Calculated properties

According to r2SCAN+rVV10, the (0001) face of rhombohedral arsenic telluride has a surface energy of 0.11 J m⁻². According to Meep, on r2SCAN+U, Mo₂O₁₂PdRh₃ (Cmm2) (gap: HSE06, wavelength: 365, period: 100, width: 30, height: 150) has a wire-grid polarisation extinction ratio for 365 nm light of 17.9 dB and a wire-grid transmission for the passed polarisation at 365 nm of 69 %. At the r2SCAN, at 300 K with vibrations level, PmPd4Hg (F-43m) shows a r2SCAN volume at 300 K including vibrational effects of 18.44 Å³/atom. According to r2SCAN+D4, AsGe₂Si₃ (R-3m) has a total magnetic moment per atom of 0.00 μB/atom. According to Boltzmann equation in PET-MAD, on a structure that the potential relaxed and DFT didn't, PbAl₂O₄ (lead aluminate) (P2₁) (temperature: 300) has an average lattice thermal conductivity at 300 K from the Boltzmann transport equation with a machine-learned potential of 1.75 W/(m·K), a maximum directional lattice thermal conductivity κ_lat at T = 300 K (BTE with MLIP force constants) of 1.85 W/(m·K), a MLIP-BTE phonon thermal conductivity at 300 K, minimised over all directions of 1.61 W/(m·K), a κ_L,max/κ_L,min at 300 K (MLIP, BTE) of 1.15, a direction-averaged LTC in the isotopically pure limit at 300 K (MLP-based phonon BTE) of 1.75 W/(m·K) and a phonon ⟨Γ/ω⟩ at 300 K (MLIP, BTE) of 2.91 %. According to r²SCAN, the (110) face of FeMn₂V (Fm-3m) has a surface energy of 2.04 J m⁻². At the r²SCAN level, Ge₃S₈Si (Cc) shows an ε_inf of 4.78. At the r²SCAN level, GdMnNi₂Sb₂ (I-42d) shows a maximum atomic magnetic moment μ_max of 7.05 Bohr magnetons, a saturation magnetisation μ_0M_s of 0.29 T, a modulus of the electron spin polarization P(E_F) of 67 % and an E(lowest non-FM order) − E(FM) of -15 meV per magnetic atom. According to r²SCAN, C₂Mg₃N₁₀Zr₉ (Cmmm) has a photon-energy span of the hyperbolic band of 0.00 eV, a C* (CIE L*C*h) of 30, a color coordinate L* of 42, a color coordinate a* of 28, a b* component in CIE L*a*b* color space of -11 and a plasma energy (minimum over polarisation directions) of 4.43 eV. According to optB86b-vdW, Mg3Bi4 (R-3m) has an atomic volume of 33.7 Å³/atom. According to r2SCAN+U, NiMnF6 (R-3) has a wavenumber of the softest optical mode at Γ across the two spin configurations of 144 1/cm and a zone-center phonon frequency shift due to spin-phonon coupling of 5 1/cm. According to HSE, Al₂Ga₄O₉ (P-3c1) has a calculated smallest valence-to-conduction band separation at the same k-point of 5.73 eV, a calculated band gap with SOC of 5.58 eV, a ρ of 5.72 g cm⁻³ and a formation energy with respect to competing phases of 27 meV atom⁻¹. At the r²SCAN level, Ga₂Ge₂S₇ (Cmc2₁) shows an atomic volume of 22.9 Å³/atom. According to r²SCAN, the (110) face of B₂BeTa₂ (P4/mbm) has a surface energy of 2.97 J m⁻². According to r2SCAN+rVV10, γ-GeSe (P63mc) has an E_f of -0.24 eV/atom. In experiments on GeSe (Pnma), the formation enthalpy is -50.3 kJ/mol (298.15 K). According to GGA-PBEsol, the (331) face of Ru₂TaTi (Fm-3m) has a workfunction of 4.17 eV.